Computed values

Tb3Mn2C6 (P63/m, no. 176) by r2SCAN (remark: metallic, and in good metals electrons carry most of the heat) -> ratio of bulk to shear moduli (K/G) 2.15, longitudinal elastic wave velocity (v_l) 5.47 km/s, transverse sound velocity 2.93 km/s, mean acoustic wave velocity 3.28 km/s, θ_D 415 K, glass limit of κ_lat 1.1 W/m·K
Sc3ZrRh4 (R-3m, no. 166) by r2SCAN -> shear modulus 26.7 GPa, Young's modulus of elasticity 75.9 GPa, Poisson's ratio 0.42, ρ_calc 7.83 g/cm^3, bulk modulus 154 GPa, Ranganathan–Ostoja-Starzewski anisotropy index 5.3